formula, symmetry, system, functional, remark, result
product complex of the gas-phase silylation CoCp2 + SiH4 → Co(SiH3)Cp + CpH, -, multiplicity = 2, ωB97X-D3(BJ), -, H-C distance (bond that the reaction forms) 1.10 Å; H-C Mayer bond order (bond that the reaction forms) 0.92
Pt5SnP, P4/mmm, r2SCAN structure, DFT-HSE06, the lattice has imaginary phonons at 295 K in one or more functionals, "product ρλ of resistivity and mean free path (constant mean free path, along a) 20.4 ×10⁻¹⁶ Ω m²; product ρλ of resistivity and mean free path (constant mean free path, along c) 14.0 ×10⁻¹⁶ Ω m²; product ρλ of resistivity and mean free path (constant mean free path, from the conductivity's mean over directions) 17.7 ×10⁻¹⁶ Ω m²"
a-SiO2 slab with 4.1 surface OH per nm², -, "bis(ethylcyclopentadienyl)ruthenium adsorbed on a full inhibitor layer of trimethoxy(phenyl)silane (bound by SiPh(OMe)3 + H* → SiC8H11O2* + CH4O; 2.1 per nm²), cell footprint 1.45 nm²", transition-state theory on optB88-vdW//r²SCAN+rVV10, not checked against measurements; one patch of a glass that a learned potential made; the slab has a lower form; with estimated vibrations, Arrhenius activation energy of molecular desorption (250 °C) 0.85 eV; log10 of the rate constant of molecular desorption in s⁻¹ (150 °C) 8.1; log10 of the rate constant of molecular desorption in s⁻¹ (250 °C) 10.0; log10 of the rate constant of molecular desorption in s⁻¹ (350 °C) 11.3
splitting of adsorbed Ta(NH2)F4 into adsorbed Ta(NH2)F3 and one fluorine adatom on the nitrogen-terminated (10-11) plane of epsilon-phase TaN, -, -, RPBE//rev-vdW-DF2, -, activation barrier from the adsorbed reactant 0.20 eV
tetragonal TiSrO3, I4/mcm, "vacant titanium site, charge -3, spin 1/2, about C1 symmetry, nucleus: O with 2 Ti at 1.88 to 2.05 Å and 2 Sr at 2.58 to 2.60 Å, 2.79 Å from the atom with the most spin", DD-PBE0 on HSE06 geometries, this charge is never the stable one; some of the distortion may be the host's own, isotropic ¹⁷O hyperfine coupling a -2.43 MHz; axial ¹⁷O hyperfine coupling b (A∥ = a + 2b) -3.28 MHz; quadrupole coupling eQVzz/h of ¹⁷O -1.38 MHz; net spin on the atom (in its Voronoi cell) 0.016 electrons
H2O adsorbed on Ru(0001), -, -, detailed balance with unit sticking on r²SCAN+rVV10//rev-vdW-DF2, the same calculation in rev-vdW-DF2 missed its lab check on binding energies, log10 of the desorption rate constant in s⁻¹ (200 °C) 7.6; log10 of the desorption rate constant in s⁻¹ (300 °C) 8.8; log10 of the desorption rate constant in s⁻¹ (400 °C) 9.6
an isolated pair of neutral Be and S atoms, -, lowest electronic state found, scalar-relativistic r²SCAN, -, highest occupied orbital energy (1.3 Å apart) -7.00 eV; highest occupied orbital energy (1.4 Å apart) -6.75 eV; highest occupied orbital energy (1.5 Å apart) -6.47 eV
"Ca/O co-substituted wurtzite Al0.67Sc0.33N (4.17% of cation sites Ca, 4.17% of anion sites O)", -, "0 GPa, Al30Sc16Ca2N46O2 quasirandom supercell, single configuration", r²SCAN+rVV10, this method missed its lab check, optical permittivity perpendicular to c 4.98; optical permittivity along c 5.19
substitutional Ru at the Ti site 1.3 Å below the Al-terminated γ-TiAl(110) surface, -, Miller indices in the 4-atom cell setting, rev-vdW-DF2, -, height of Ru above the clean surface's top atoms -1.45 Å; displacement of Ru from the lattice site 0.14 Å; distance from Ru to the nearest Ti 2.63 Å; distance from Ru to the nearest Al 2.70 Å; Bader charge of Ru -2.31 e; largest displacement of a host atom 0.16 Å
H-passivated Si(001)-(2×1) with one C atom immediately below the reaction site, -, "reaction GeH4(g) + H* → GeH3* + H2(g) (exchange with a surface group; the molecule's Ge atom gives one of its own H atoms to the leaving group, and takes the surface's) at a surface Si atom, cell cross-section 2.36 nm² parallel to the surface", rev-vdW-DF2//r²SCAN+rVV10, not checked against measurements, "adsorption energy before reaction (negative if bound) -0.20 eV; reaction energy (from the separated reactants to the separated products) -0.29 eV; reaction energy (from the separated reactants to the adsorbed products, before desorption) -0.34 eV; desorption energy of the gaseous product 0.04 eV"
β-Ga2O3, C2/m, "interstitial O next to interstitial O, charge +1, spin 1/2, about C1 symmetry", PBEsol on HSE06 geometries, this charge is never the stable one, net spin on all the Ga atoms 0.00 electrons; net spin on all the O atoms 1.00 electrons
gas-phase ligand-exchange reaction TaF5 + AlH(CH3)2 → TaHF4 + Al(CH3)2F, -, -, collision theory for hard spheres 5 Å across, "not checked against measurements; no saddle was found, and the real rate may be far lower; the pair may be trapped as a complex", "log10 of an upper bound on the rate constant in cm³ molecule⁻¹ s⁻¹ (100 °C, high-pressure limit) -9.5; log10 of an upper bound on the rate constant in cm³ molecule⁻¹ s⁻¹ (200 °C, high-pressure limit) -9.4; log10 of an upper bound on the rate constant in cm³ molecule⁻¹ s⁻¹ (300 °C, high-pressure limit) -9.4; log10 of an upper bound on the rate constant in cm³ molecule⁻¹ s⁻¹ (400 °C, high-pressure limit) -9.4"